First-principles data

crystal & method & remark & ΔE$_{seg}$ (reference: most stable solute site in bulk Ru, negative = segregation favored) [eV] \\
\hline
Nb diffusion along the (11-22)[1-100] symmetric tilt grain boundary in hcp Ru & PBEsol & the same calculation in r2SCAN missed its lab check & -0.37 \\